Computed values

1. 4H-SiC [P63mc], B on Si's site next to Ga on Si's site, 4H polytype, charge -1, spin 1/2, on the hexagonal site of Si and the hexagonal site of Si, about C1 symmetry, nucleus: C with 4 Si at 1.88 to 1.89 Å, 2.96 Å from the atom with the most spin: DD-PBE0 on HSE06 geometries isotropic ¹³C hyperfine coupling constant 7.11 MHz, ¹³C anisotropic hyperfine parameter b (A∥ = a + 2b) 6.81 MHz, Voronoi spin population of the atom 0.059 electrons
2. cubic diamond (carbon), Ni at a substitutional site (NiC), charge -1, spin 3/2, about Td symmetry, nucleus: C with 4 C at 1.54 to 1.55 Å, 2.95 Å from the atom with the most spin, mean of 12 alike: PBEsol on HSE06 geometries isotropic ¹³C hyperfine coupling constant 2.11 MHz, ¹³C anisotropic hyperfine parameter b (A∥ = a + 2b) 0.38 MHz, Voronoi spin population of the atom 0.011 electrons